{"formula": "Sn₄S₄Se₃Te", "sg": "Cm", "case": "point defect Ga_Sn (site 3 of 3), 1 in every 8 substituted", "xc": "GGA-PBEsol", "D(E) averaged from about 0.4 eV below to about 0.4 eV above EF [states/eV per atom]": 0.293}
{"formula": "Pb3S2Te", "sg": "P-1", "case": "I substituting for Te, 1 in 4", "xc": "GGA-PBEsol", "remark": "doubtful", "substitution energy E_sub [eV]": -0.12}
{"formula": "Zn₂SnAs₃", "sg": "Cc", "case": "(010) face, 6.1 Å thick layer", "xc": "r²SCAN", "average nearest-neighbour interatomic distance [angstrom]": 2.472, "height difference between the highest and lowest nuclei in the film [angstrom]": 4.541, "shortest interatomic distance [angstrom]": 2.429}
{"formula": "CuAl2-type FeGe₂", "case": "point defect Os_Fe, 1 in every 8 substituted", "xc": "GGA-PBEsol", "lattice parameter a [angstrom]": 5.834, "unit-cell parameter c [angstrom]": 4.940, "average nearest-neighbor distance at the 10-coordinate dopant site [angstrom]": 2.565, "ΔV/V (per-atom volumes) [%]": 2.207}
{"formula": "ZrTiPt₂Pd₄", "sg": "P4/mmm", "xc": "HISS", "energy of mixing ΔE_mix (reference states: ZrPtPd₂ and TiPtPd₂, both in space group P4/mmm) [meV/atom]": 4.836}
{"formula": "In₃GaPSb₃", "sg": "P1", "case": "neutral point defect Ga_Sb (next to 4 In), pure-element reservoirs, 32-atom supercell", "xc": "HSE", "remark": "doubtful: it includes the strain energy of another functional's geometry", "ΔEf [eV]": 1.94}
{"formula": "MgRh₂Al", "sg": "P4/mmm", "case": "(110) face, 6.4 Å thick layer", "xc": "r²SCAN", "calculated Eg [eV]": 0.00}
{"formula": "Mo3CoNi2Si3", "sg": "Imm2", "case": "(010) surface, 6.1 Å film", "xc": "DFT-LDA", "workfunction [eV]": 5.02}
{"formula": "ordered Sr₀.₈Ca₀.₂O", "sg": "I4/m", "xc": "HSE", "E_form [eV per atom]": -2.79}
{"formula": "FeNiZn₂", "sg": "P4mm", "case": "point defect Mn_Fe, 1 in every 8 substituted", "xc": "r2SCAN+rVV10", "D(E) averaged from about 0.4 eV below to about 0.4 eV above EF [states/eV per atom]": 0.457, "electron spin polarization in an energy window around EF [%]": -36.33, "total spin magnetic moment of the cell [μ_B]": 27.12, "largest local spin magnetic moment μ_spin [μ_B]": 3.672}
{"formula": "VTaC₂", "sg": "C2/m", "case": "(100) face, 6.5 Å thick layer", "xc": "PET-MAD-S 1.6 (machine-learned potential)", "specific surface energy [J/m²]": 1.61}
{"formula": "Ta₂W", "case": "thin film exposing the (001) face, t ≈ 10 Å, outermost Ta atoms replaced with Ti", "xc": "HSE", "workfunction [eV]": 3.18}
{"formula": "Bi₂Te₃", "sg": "R3m", "case": "2D sheet, 2-layer", "xc": "r2SCAN+D3(BJ)", "orientationally averaged effective hole mass (harmonic average) [mₑ]": 0.557}
{"formula": "wolframite-type FeVO₄", "sg": "P2/c", "case": "(001) face, 7.1 Å thick layer", "xc": "PBEsol+U", "remark": "not the ground state", "electron affinity χ [eV]": 5.07}
{"formula": "Ba₂Ta₂O₇", "sg": "C2/m", "case": "neutral point defect Vac_O (site 1 of 3), 33-atom supercell", "xc": "HSE", "average outward relaxation of the first-neighbor shell around the defect [angstrom]": -0.294, "maximum atomic displacement in the host lattice [angstrom]": 0.508}
{"formula": "AgCd2GaSe4", "sg": "I-42m", "case": "(100) surface, 15.0 Å film", "xc": "r2SCAN+rVV10", "electron affinity χ [eV]": 5.00}
{"formula": "Mg₂Si", "sg": "Fm-3m", "case": "point defect Sb_Si, 1 in every 16 substituted", "xc": "r2SCAN+SOC", "remark": "doubtful", "substitution energy E_sub [eV]": -0.50}
{"formula": "Cd3Zn2Te5", "sg": "Cm", "case": "(010) surface, 8.9 Å film", "xc": "HSE", "average nearest-neighbour interatomic distance [angstrom]": 2.677, "height difference between the highest and lowest nuclei in the film [angstrom]": 7.343, "shortest interatomic distance [angstrom]": 2.602}
{"formula": "FeSi", "sg": "Pm-3m", "xc": "r²SCAN", "D(E) averaged from about 0.2 eV below to about 0.2 eV above EF [states/eV per atom]": 0.316, "⟨vF⟩ [10⁵ m/s]": 1.737}
{"formula": "MgHg3SeTe3", "sg": "R3m", "case": "(11-20) surface, 11.3 Å film", "xc": "HISS", "calculated Eg [eV]": 1.56}
{"formula": "Al", "sg": "I4/mmm", "case": "point defect Ir_Al, 3.12% Ir doping", "xc": "r²SCAN", "D(E) averaged from about 0.4 eV below to about 0.4 eV above EF [states/eV per atom]": 0.361}
{"formula": "L12 TmPt₃", "case": "(111) face, 4.7 Å thick layer", "xc": "GGA-PBEsol", "specific surface energy [J/m²]": 1.62}
{"formula": "A15 Ta₃Sn", "case": "point defect Mn_Sn, 1 in every 8 substituted", "xc": "r²SCAN", "substitution energy E_sub [eV]": 0.96}
{"formula": "Nb₂BAs", "sg": "P6₃/mmc", "xc": "GGA-PBEsol", "D(E) averaged from about 0.4 eV below to about 0.4 eV above EF [states/eV per atom]": 0.300}
{"formula": "La₈PtAu₂", "sg": "C2/m", "case": "(110) face, 10.0 Å thick layer", "xc": "r²SCAN", "D(E) averaged from about 0.2 eV below to about 0.2 eV above EF [states/eV per atom]": 1.303}
{"formula": "ZnSnBi₂", "sg": "I-42d", "case": "(110) face, 9.1 Å thick layer", "xc": "HSE", "electron affinity χ [eV]": 4.15}
{"formula": "Mg₃Y₃Cu₂Ga", "sg": "P-62m", "xc": "r2SCAN+D3(BJ)-ATM", "volume per atom [Å3/atom]": 21.6}
{"formula": "TaNbC2", "sg": "I41/amd", "case": "(001) surface, 6.7 Å film", "xc": "r²SCAN", "workfunction [eV]": 3.48}
{"formula": "Ta3V3SiGe2", "sg": "P-62m", "xc": "GGA-PBEsol", "C13 [GPa]": 167.2, "C33 [GPa]": 238.2, "C44 [GPa]": 133.1, "largest normal-mode wavenumber at the simulation cell's Brillouin-zone center [cm^-1]": 465.8, "largest local spin magnetic moment μ_spin [μ_B]": 0.563, "energy of mixing ΔE_mix (reference states: TaVGe and TaVSi, both in space group P-62m) [meV/atom]": -12.46}
{"formula": "CuZn₂P₂O₈", "sg": "P-1", "case": "(001) face, 18.4 Å thick layer", "xc": "r2SCAN+D3(BJ)", "electron affinity χ [eV]": 5.91}
{"formula": "Pt₅NiGe₃", "sg": "Amm2", "case": "(010) face, 5.8 Å thick layer", "xc": "WC", "remark": "doubtful: it includes the strain energy of another functional's geometry", "specific surface energy [J/m²]": 1.55}
{"formula": "Mg₃ZnCd₂S₃Se₃", "sg": "Cm", "xc": "PET-OMAD-S (machine-learned potential)", "Voigt–Reuss–Hill shear modulus [GPa]": 16.69, "aggregate Young's modulus Y (VRH) [GPa]": 45.43, "largest normal-mode wavenumber at the simulation cell's Brillouin-zone center [cm^-1]": 340.1, "energy of mixing ΔE_mix (reference states: MgZnSSe and MgCdSSe, both in space group Cm) [meV/atom]": -2.016, "ν_VRH": 0.361, "polycrystalline P-wave velocity [km/s]": 4.401}